Calculated properties

## PbH4 (C2/c)
GW (G₀W₀@r2SCAN) results
calculated direct gap E_g,dir: 6.213 eV

## Ga6N2P3As (P3m1)
HSE06 results
calculated band gap: 0.00 eV

## Sc8Ge4TeSe3 (R-3m)
PET-OMat-S (machine-learned potential) results
remark: without LO-TO splitting
top zone-centre optical mode: 270 cm^-1

## Cs2ReF2I4 (I4/mmm)
HSE06 results
largest local spin magnetic moment μ_spin: 2.694 μ_B

## PbBeZnSe3 (P3m1)
HSE06 results
ΔH_f: -0.61 eV per atom

## ScCu2O4 (I41/a)
PBEsol results
net magnetization: 0.10 μB per atom

## Ba2YZrO6 (C2/m), at 5 GPa
MACE-MPA-0 (machine-learned potential) results
atomic volume: 15.7 Å³ per atom

## TaNb2WCo8 (P3m1)
PBEsol results
atomic volume: 12.1 Å³ per atom

## PdNi2AgIn6 (Pm)
r2SCAN results
electronic density of states near the Fermi level (within about 0.2 eV): 0.248 states/eV per atom

## Al2GaPAs2 (Imm2), applied [100]–[001] shear of +2.25%
HSE06+D3(BJ) results
calculated band gap: 2.03 eV

## Nb2Co (P-3m1)
r2SCAN results
net magnetization: 0.46 μB per atom

## Sn3Si3C4Ge2 (Cm), (001) in-plane biaxial strain of -1.6%
LAK results
electronic density of states near the Fermi level (within about 0.4 eV): 0.112 states/eV per atom

## bromoform (CHBr3) (P63)
HSE06+D3 results
calculated band gap: 5.23 eV

## ZrFeRhIn (F-43m)
r2SCAN results
atomic volume: 16.0 Å³ per atom

## fcc cobalt metal, noncollinear tetrahedral spin configuration
PBEsol results
remark: doubtful
E − E(parallel-spin start): 152.1 meV per Co atom

## C24H20Si (P-421c), (110) in-plane biaxial strain of -0.5%
r2SCAN50 results
calculated band gap: 7.50 eV

## C2H4S2 (Pna21)
HSE06+BSE results
E_b (lowest direct exciton): 2.201 eV

## Ti4MoGeSi2 (Imm2)
HISS results
atomic volume: 14.8 Å³ per atom

## BaScAgSe3 (P21/m), biaxially strained by +1.6% in the (001) plane, cell otherwise fixed
HSE06 results
calculated direct gap E_g,dir: 1.663 eV

## InAlPSb (P3m1)
PET-OMat-S (machine-learned potential) results
K_0: 48 GPa

## Mo4AlRuN2 (P-6m2), [11-20] axis strained uniaxially by -1.5%
MACE-MPA-0 (machine-learned potential) results
strain energy: 2.274 meV atom⁻¹
σ_uniaxial (tensile > 0): -3.944 GPa

## Ge2H6O2S (Cmcm), -2.25% uniaxial strain along [010]
HSE06+D3 results
distance from Ge to its farthest first-shell neighbor: 1.517 angstrom

## La2Nb2O7 (C2/m)
PBEsol results
remark: doubtful: a missing or small moment may come from starting with too little spin, or none
calculated band gap: 0.00 eV

## NaLiSnF6 (P312)
HSE06 results
calculated direct gap E_g,dir: 7.679 eV

## WCr10 (C2/m)
PET-OMat-S (machine-learned potential) results
K_0: 211 GPa

## Fe7Pb (I4/mmm)
PBEsol+DMFT results
highest long-lived on-site d-electron moment in the paramagnetic (PM) phase: 2.384 μ_B
largest instantaneous d-shell magnetic moment: 2.627 μ_B

## Pb2Ti2O5 (P4/mmm)
r2SCAN results
elastic stiffness coefficient c33: 95.58 GPa
elastic stiffness coefficient c44: 37.38 GPa
Poisson's ratio (Hill): 0.293
isotropic aggregate V_P: 4.856 km/s
aggregate shear-wave velocity V_S: 2.629 km/s
θ_D from the mean sound velocity: 363.3 K

## C2H6Cd (P21/c), at 6 GPa
HSE06+D3(BJ) results
lowest Γ-point phonon frequency excluding acoustic modes (imaginary reported as negative): 40.48 cm^-1

## AgBGeSe4 (I-4)
DD-RSH-CAM results
calculated band gap: 2.50 eV

## epsilon-tungsten hemicarbide, (11-20) in-plane biaxial strain of +1%
PBEsol results
589 nm reflectivity: 48.35 %
refractive index at 589 nm: 3.315
extinction coefficient κ (λ = 589 nm): 2.656
refractive index at 193 nm: 2.228
extinction coefficient κ (λ = 193 nm): 2.118

## SnZrBr6 (C2/m)
rev-vdW-DF2 results
remark: doubtful
electron effective mass: 1.29 m_0

## MnFeCoNi (I-4m2), P = 6 GPa
PBEsol results
atomic volume: 10.1 Å³ per atom